Calculated properties

| Compound | Symmetry | Functional | Result |
|---|---|---|---|
| Sc4NiRu2In | R-3m | r2SCAN | formation energy -0.54 eV per atom |
| hcp Pb | P63/mmc | r2SCAN | electrons per atom (filled shells, Pb 6s) 1.8; band centre from the Fermi level (filled shells, Pb 6s) -8.17 eV; electrons per atom (filled shells, Pb 6p) 2.1; band centre from the Fermi level (filled shells, Pb 6p) -2.70 eV |